DFT results

VRuNi₂ (space group P4/mmm) by DFT (PBEsol) → elastic tensor component C13 191.7 GPa, elastic tensor component C33 400.1 GPa, elastic tensor component C44 181.2 GPa, Poisson's ratio (Voigt–Reuss–Hill average) 0.287, longitudinal sound speed in the polycrystalline material 6.740 km/s, transverse acoustic velocity vT in polycrystalline form 3.681 km/s
V2GaC (space group R3m) by DFT (PBEsol) → elastic tensor component C13 116.2 GPa, elastic tensor component C33 343.0 GPa, elastic tensor component C44 147.1 GPa, direction-averaged ωp 3.980 eV, ωp (basal plane) 4.646 eV, free-carrier plasma energy in the c direction 2.088 eV
YGaN₂ (space group P-4m2) by DFT (LDA) → elastic tensor component C13 129.0 GPa, elastic tensor component C33 183.8 GPa, elastic tensor component C44 23.46 GPa, Poisson's ratio (Voigt–Reuss–Hill average) 0.399, longitudinal sound speed in the polycrystalline material 5.874 km/s, transverse acoustic velocity vT in polycrystalline form 2.407 km/s
NiCuSb₂ (space group P-3m1) by DFT (PBEsol) → elastic tensor component C13 71.02 GPa, elastic tensor component C33 174.8 GPa, elastic tensor component C44 49.32 GPa, Poisson's ratio (Voigt–Reuss–Hill average) 0.321, longitudinal sound speed in the polycrystalline material 4.447 km/s, transverse acoustic velocity vT in polycrystalline form 2.281 km/s
SrPdH₆ (space group R-3m) by DFT (PBEsol) → elastic tensor component C13 22.10 GPa, elastic tensor component C33 62.82 GPa, elastic tensor component C44 24.97 GPa, Poisson's ratio (Voigt–Reuss–Hill average) 0.226, longitudinal sound speed in the polycrystalline material 4.122 km/s, transverse acoustic velocity vT in polycrystalline form 2.453 km/s
CaCr2As2 (space group P-3m1) by DFT (PBEsol) (remark: not the ground state) → elastic tensor component C13 39.66 GPa, elastic tensor component C33 108.3 GPa, elastic tensor component C44 47.28 GPa, largest local magnetic moment (spin contribution) 3.075 Bohr magnetons, Poisson's ratio (Voigt–Reuss–Hill average) 0.250, longitudinal sound speed in the polycrystalline material 4.587 km/s
Ga6AlP3As4 (space group R3m) by DFT (PBEsol) → elastic tensor component C13 36.43 GPa, elastic tensor component C33 155.8 GPa, elastic tensor component C44 40.74 GPa, Poisson's ratio (Voigt–Reuss–Hill average) 0.246, Vickers hardness HV from an empirical formula 6.987 GPa, longitudinal sound speed in the polycrystalline material 5.463 km/s
Ba₂OPo (space group P4/nmm) by hybrid DFT (HSE06) → elastic tensor component C13 12.42 GPa, elastic tensor component C33 64.22 GPa, elastic tensor component C44 10.55 GPa, Poisson's ratio (Voigt–Reuss–Hill average) 0.299, longitudinal sound speed in the polycrystalline material 3.016 km/s, transverse acoustic velocity vT in polycrystalline form 1.614 km/s